AcBiOTeS (P4/nmm, no. 129) by vdW-DF3-opt2 → volume per atom 26.9 Å^3/atom
Ca2Ni7 (R-3m) by the RPA on the volume (on r2SCAN's orbitals) → V_0 (RPA) 14.38 Å^3/atom
MnRuO4 (I41md) by HSE06 → computed energy band gap 1.21 eV
ordered InTe0.5S2.5 (P1, no. 1) by r2SCAN+rVV10 → ρ_calc 4.22 g/cm3, decomposition energy ΔE_d (compound minus competing phases) 86 meV per atom, cohesive energy E_c 3.29 eV/atom
VSe (R-3m) by r2SCAN+rVV10 → modulus of elasticity in shear 53 GPa, elastic modulus (E) 133 GPa
GaBS3(10-14) surface (R-3c, no. 167) by r2SCAN → E_surf 0.11 J/m2
Ca3MnAsF5 (R-3m) by r2SCAN+U → volume per atom 16.0 Å^3/atom
NiPt (I41/amd, no. 141) by r2SCAN → magnetic moment 0.64 Bohr magnetons per atom [measured: NiPt (disordered, Fm-3m): saturation moment per atom 0.25 μB (disordered, vibrating sample magnetometer)]
Na9Fe4Mo5O24(PO4) (R3m, no. 160) by r2SCAN+U → computed energy band gap 2.25 eV
ScMoO4F (C2/c), (110) surface by r2SCAN → E_surf 0.46 J/m2
BiSnCl5 (C2) by r2SCAN+rVV10 → ρ_calc 4.59 g/cm3, decomposition energy ΔE_d (compound minus competing phases) 7 meV per atom, cohesive energy E_c 3.01 eV/atom
AlTa3N6 (P21/c, no. 14) by r2SCAN → ΔE_f -1.23 eV/atom